Crystal, Space group, System, Functional, Result
Ge2 Se1 Sn1 Te2, P3m1, "arsenic incorporated on the selenium sublattice, 1 in 4", PET-OMAD-S (machine-learned potential), substitution energy E_sub 0.7 eV
Cd1 Co1 Ir1 Si1, P4mm, -, optB88-vdW, density of states within about 0.2 eV of the Fermi energy 0.529 states/eV per atom; mean Fermi velocity ⟨vF⟩ 3.863 10⁵ m/s; electron spin polarization in an energy window around EF -3.48 %; maximum site-projected spin moment 0.103 Bohr magnetons
Bi1 I6 Sb1, R3, "freestanding sheet, 2 layers", HSE06@PBE, conduction band minimum below the vacuum level 3.7 eV
Ga1 Li2 Pd1(110) slab, F-43m, 8.5 Å film, PET-MAD-S 1.6 (machine-learned potential), γ_surf 1.0 J/m²